DFT results

We ran MACE-MPA-0 (machine-learned potential) on InAl2Rh (I-4m2) and found that its elastic stiffness coefficient c11 is 137.0 GPa, its elastic stiffness coefficient c12 is 148.3 GPa, its elastic stiffness coefficient c13 is 78.58 GPa, its elastic stiffness coefficient c33 is 170.5 GPa and its elastic stiffness coefficient c44 is 0.56 GPa.
When AlAuScLi (F-43m) is calculated with MACE-MPA-0 (machine-learned potential), the lowest ω_opt(Γ) (< 0 if imaginary) is 150.9 cm-1.
We ran r2SCANh on Zn5Hg3S8 (P3m1) and found that its calculated direct gap Eg,dir is 1.309 eV.
We ran r2SCAN on CuW2 (P-3m1) and found that its ρ is 16.20 g cm⁻³, its mean NN distance is 2.596 Å, its lattice parameter a is 4.434 Å, its lattice constant c is 2.596 Å and its average nearest-neighbor distance at the 14-coordinate Cu site is 2.855 Å.
When Mg8SeSTe6 (Pm) is calculated with SCAN+rVV10, the CBM effective mass is 0.21 m_0.
We ran r2SCAN on V2TiCN2 (P-3m1) and found that its DOS within ~0.2 eV of EF is 0.611 states/eV per atom, its isotropically averaged Drude plasma energy is 5.738 eV, its ħω_p,ab is 5.776 eV, its Drude plasma energy ħω_p along the c axis is 5.661 eV, its direction-averaged resistivity scaling figure of merit (ρ0λ) is 6.755 10⁻¹⁶ Ω m² and its (ρλ)_ab is 6.642 10⁻¹⁶ Ω m².
We ran r2SCAN on Sn2AgSc (P4/mmm) and found that its enthalpy of formation is -0.33 eV/atom.
We ran AM05 on CaNiAgSi2 (F222) and found that its DOS within ~0.4 eV of EF is 0.515 states/eV per atom.
When CdMg3O4 (P3m1) (cell parameters taken from Mg3ZnO4) is calculated with HSE06, the calculated direct gap Eg,dir is 2.624 eV.
When Zn3Be2S5 (R3m) is calculated with PBEsol, the Debye temperature derived from elastic moduli is 435.7 K.
We ran LDA on SnCu2Sr (R-3m) (remark: doubtful: it includes the strain energy of another functional's geometry) and found that its enthalpy of formation is -0.25 eV/atom.
We ran optB88-vdW on ZnPt2Ru (P4/mmm) and found that its enthalpy of formation is -0.15 eV/atom.